Crystal	Space group	Case	Theory	Remark	Result
P2Te3	C2/m	-	r2SCAN+D3(BJ)	-	DOS within ~0.4 eV of EF 0.174 states/eV per atom; GH 23.96 GPa; VRH Young's modulus 58.93 GPa; Poisson's ratio (Voigt–Reuss–Hill average) 0.230
MgSc3Au2	P4/mmm	-	HSE	-	DOS within ~0.4 eV of EF 0.571 states/eV per atom
Ag2HgGeTe2Se2	P1	-	GGA-PBEsol	-	lattice parameter a 6.132 Å; lattice parameter b 6.119 Å; lattice parameter c 7.484 Å; density 6.608 g/cm3; mean nearest-neighbor separation 2.546 Å; average nearest-neighbor distance around Te (CN = 4) 2.726 Å
Cu2InGaSe4	I-4	-	PET-MAD-S 1.6 (machine-learned potential)	-	GH 7.43 GPa; VRH Young's modulus 20.33 GPa; CuInSe2–CuGaSe2 mixing energy (I-42m endmembers as reference) -6.016 meV/atom; Poisson's ratio (Voigt–Reuss–Hill average) 0.368
RhPtPd4 (001) surface	C2/m	4.2 Å film	r2SCAN+SOC	-	DOS within ~0.2 eV of EF 1.961 states/eV per atom
Cu4In4Se5S3	Imm2	-	PET-MAD-S 1.6 (machine-learned potential)	-	ΔEf -0.59 eV/atom
B2 NiAl	Pm-3m	W substituting for Al, 1 in 16	DFT-LDA	doubtful: it includes the strain energy of another functional's geometry	substitution energy 2.45 eV
Mg2Rh3Ge2 (10-11) surface	R-3m	7.2 Å film	WC	-	workfunction 4.10 eV
AgCu3Al3	R3m	-	PET-MAD-S 1.6 (machine-learned potential)	-	lowest ω_opt(Γ) (< 0 if imaginary) 53.03 1/cm
TaPt2 (001) surface	I4/mmm	12.6 Å film	r²SCAN	-	mean nearest-neighbor separation 2.732 Å; slab thickness between the outermost nuclei 11.07 Å; minimum atomic pair distance r_min 2.713 Å
TiAu9	C2/m	-	r²SCAN	-	ΔEf -0.14 eV/atom
TiIrCoAl (110) surface	P4mm	10.6 Å film	DFT-LDA	-	workfunction 4.51 eV
VCu8	I4/mmm	-	MACE-MPA-0 (machine-learned potential)	not the ground state	ΔEf 0.09 eV/atom
GaAl3N2As2	P3m1	germanium at the arsenic position (Ge_As) (next to 4 Al), 1 in 8	r²SCAN	-	substitution energy 1.47 eV
TiPdGe	P-62m	silver at the germanium position (Ag_Ge) (next to 6 Pd and 3 Ti), 1 in 9	PET-OMAD-S (machine-learned potential)	-	substitution energy 1.94 eV
CuGa3Al2O8	Imm2	nitrogen at the oxygen position (N_O) (next to 2 Al and 2 Ga), 1 in 16	GGA-PBEsol	-	total spin magnetic moment of the cell 1 μB; highest spin magnetic moment among all atomic sites 0.364 μB